one-shot HSE06 on r2SCAN+rVV10 orbitals and geometries predicts that an unsupported 3-cation-layer HfO₂ (1̄01) slab cleaved from the monoclinic P21/c phase (no adsorbates) (remark: not checked against measurements; the film left that phase as it relaxed, and what it became depends on the search; the k-mesh can miss a band edge) has a mean ionization potential (IP) of the top and bottom surfaces of 7.98 eV, an E_ea averaged over the two sides of 2.24 eV and a computed bandgap energy (counting any surface states) of 5.74 eV.
one-shot HSE06 on r2SCAN+rVV10 orbitals and geometries predicts that a slab model of the tetragonal Hf₀.₅Zr₀.₅O₂ (110) surface (P42/nmc, free-standing, 6 cation layers) (uncapped, strained -3% along both in-plane axes, Hf and Zr each occupying every other cation plane, face indexed on a 3.6 × 3.6 × 5.2 Å lattice) (remark: not checked against measurements; it may have no barrier to the lower form; only metastable; the k-mesh can miss a band edge) has a mean ionization potential (IP) of the top and bottom surfaces of 8.63 eV, an E_ea averaged over the two sides of 3.27 eV and a computed bandgap energy (counting any surface states) of 5.36 eV.
r2SCAN+rVV10 predicts that a free-standing (-101) film of 8 cation layers cut from monoclinic (P21/c) ZrO2 (with 3 HF taken up on each face per 35 Å² cell) (remark: not checked against measurements; sensitive to the arrangement of H; the k-mesh can miss a band edge) has a mean ionization potential (IP) of the top and bottom surfaces of 8.02 eV, an E_ea averaged over the two sides of 3.69 eV and a computed bandgap energy (counting any surface states) of 4.33 eV.